First-principles data

RuAl in Pm-3m, free-standing 1.12 nm thick (111) film, 13 atomic layers, both faces Al-terminated, with 6.5 F atoms/nm² adsorbed in an ordered layer on the top face by RPBE on rescaled r2SCAN geometries (remark: not checked against measurements) → surface binding energy per adsorbed F atom with respect to ½ F₂ (negative if favourable, not ZPE-corrected) -3.83 eV